Computed values

rutile TiO2 (#136), Mg at the Ti position next to Al at the Ti position (Mg_Ti–Al_Ti), charge -3, atom: Mg with 6 O at 2.03 to 2.07 Å, part of the defect
functional: r2SCAN
QTAIM atomic charge of Mg in the ground state: 1.69 e

Ge vacancy with added 2 H near the interface of pseudomorphic Si0.5Ge0.5 on Si(001), at a depth of 3.5 Å in the Si0.5Ge0.5 from interface 1
functional: HISS
remark: one site in one model; shallow levels aren't counted
equilibrium charge state with E_F = E_VBM of Si0.5Ge0.5: 0.00 e
stable charge state at the CBM of Si0.5Ge0.5: -1 e